Calculations on Hg substituting for Al (next to 8 Al and 4 Cu) in Al2Cu (Cmcm) (1 in 24) with DFT-PBEsol yield an electronic density of states near the Fermi level (within about 0.4 eV) of 0.326 states/eV per atom.
Calculations on an O dopant on a C site in Si7C (P-4m2, No. 115) (1 in every 4 substituted) with DFT-PBEsol yield an electronic density of states near the Fermi level (within about 0.4 eV) of 0.061 states/eV per atom.
With PW91, we obtain for ordered Hf2Al0.5Ga0.5 (I422, No. 97) an electronic density of states near the Fermi level (within about 0.4 eV) of 0.969 states/eV per atom.
Calculations on Re4S5Se3 (Pm) with PBE+D3(BJ) yield an electronic density of states near the Fermi level (within about 0.4 eV) of 0.298 states/eV per atom.